* TaS3 (C2/m, #12), relaxed using the r2SCAN functional, b the shortest axis and a the longest: r²SCAN + SOC (remark: without dispersion, so weakly bound layers or chains may lie too far apart) average Fermi velocity 5.58 ×10⁵ m/s
* Mg2Pd (Fd-3m, #227), r2SCAN lattice parameters and atomic positions: PBEsol average Fermi velocity 6.04 ×10⁵ m/s
* CaCu9Cd2 (P4/mbm), r2SCAN structure: r²SCAN + SOC average Fermi velocity 7.28 ×10⁵ m/s
* La3Rh4Ge4 (Immm, #71), structure optimized with r2SCAN, axes chosen so that c > b > a: LAK average Fermi velocity 3.88 ×10⁵ m/s